* amorphous SiO2 on monolayer MoS2, S vacancy (charge 0; 1.5 Å into the monolayer MoS2 from the interface; nearest its centre are S at 1.0 Å, Mo at 2.2 Å and S at 2.3 Å) in a stack: PBEsol on HSE06+D3(BJ) geometries (remark: atoms' shifts narrowly missed their lab check; one small model of the interface; includes a wider rearrangement of the stack; atoms move off their sites) initial-state S 2p binding-energy shift caused by the defect (one atom 1.0 Å from the defect's centre) -0.13 eV, initial-state Mo 3d binding-energy shift caused by the defect (one atom 2.2 Å from the defect's centre) -0.02 eV, initial-state S 2p binding-energy shift caused by the defect (one atom 2.3 Å from the defect's centre) 0.05 eV, initial-state Mo 3d binding-energy shift caused by the defect (one atom 2.3 Å from the defect's centre) -0.04 eV, initial-state S 2p binding-energy shift caused by the defect (one atom 2.4 Å from the defect's centre) 0.07 eV, initial-state Mo 3d binding-energy shift caused by the defect (one atom 3.1 Å from the defect's centre) 0.01 eV